formula & system & theory & remark & result \\
\hline
near-interfacial V_Ge center in a HfO$_2$-on-Ge(001) stack & 3.2 Å into the Ge from interface 1, the upper (001) face of Ge against HfO2, at a site bonded to 4 Ge & TASK & one site in one model; one charge is only metastable; includes a wider rearrangement of the stack; an unsure charge correction; the same calculation in HSE06 missed its lab check & trap energy E$_T$ − E$_V$ for the +4/+3 transition, referenced to the Ge valence band -0.26 eV; trap energy E$_T$ − E$_V$ for the +3/+2 transition, referenced to the Ge valence band -0.05 eV \\
a regular Ge-Ge bond with added 2 F near the interface of nitrided GeO2 on Ge(001) & 1.1 Å into the Ge from interface 2 & DFT-HSE06 & one site in one model; one charge is only metastable; includes a wider rearrangement of the stack; this method missed its lab check & trap energy E$_T$ − E$_V$ for the +2/0 transition, referenced to the Ge valence band -0.26 eV; trap energy E$_T$ − E$_V$ for the +1/0 transition, referenced to the Ge valence band -1.01 eV; trap energy E$_T$ − E$_V$ for the 0/-2 transition, referenced to the Ge valence band 1.03 eV \\